UPb3 in Pm-3m by r²SCAN -> free-carrier plasma energy without interband screening 5.38 eV, lowest bulk plasmon energy 12.95 eV, plasmonic figure of merit −ε′/ε″ at 633 nm 0.68, solar energy absorption of an opaque layer 28 %, T_vis of a 10 nm film 21 %, average imaginary part of the interband relative permittivity (800–2500 nm) 54
Mo2RhPt5 in Amm2 by r²SCAN -> minimum Pt–Pt interatomic distance 2.67 Å, shortest Rh–Pt bond length 2.68 Å, shortest Mo–Pt bond length 2.74 Å, shortest Mo–Rh bond length 2.75 Å
HoRhIn5 in P4/mmm by r²SCAN -> interband part of Im ε(ω) at a photon energy of 0.5 eV 33, interband part of Im ε(ω) at a photon energy of 0.75 eV 32, interband part of Im ε(ω) at a photon energy of 1 eV 30, interband part of Im ε(ω) at a photon energy of 1.25 eV 25, interband part of Im ε(ω) at a photon energy of 1.5 eV 26, interband part of Im ε(ω) at a photon energy of 2 eV 25
YCoB5O10 in P21/c by r²SCAN+U -> B/G 2.42, vl 7.99 km/s, shear-wave speed cs 4.12 km/s, mean acoustic wave velocity 4.61 km/s, Debye characteristic temperature 662 K, lower limit of lattice thermal conductivity 2.1 W/mK
LiIn2PaSe4 in P2/m by r²SCAN+rVV10 -> atomic volume 26.7 Å³ per atom
Ca2AuSi3 in Fmmm by r²SCAN -> heat of formation -0.69 eV atom⁻¹
TlAgNpS3 in Cmcm by r²SCAN -> Np 5f electron count per atom (filled states) 4.0, mean energy of the filled neptunium 5f states measured from the valence band edge -0.85 eV, S 3p electron count per atom (filled states) 4.6, mean energy of the filled sulfur 3p states measured from the valence band edge -2.39 eV
Ca2NiPd3Ge4 in P-4m2 by r²SCAN -> free-carrier plasma energy without interband screening 5.20 eV, smallest eigenvalue of the unscreened plasma frequency tensor 3.26 eV, lowest bulk plasmon energy 13.45 eV, plasmonic figure of merit −ε′/ε″ at 633 nm 0.97, solar energy absorption of an opaque layer 32 %, T_vis of a 10 nm film 41 %
Sb2As in C2/m by HSE -> theoretical energy gap 0.00 eV
Nb3V3Sb2 in Pmm2 by r²SCAN -> net magnetic moment μ 0.00 μB per atom
C14H26N4O10 in P-1 by HSE -> theoretical minimum direct band gap 4.41 eV, theoretical SOC-corrected band gap 4.39 eV
Ba2Ni2Al in C2/c by r²SCAN -> shortest Ni–Al bond length 2.42 Å, shortest Ba–Ni bond length 3.23 Å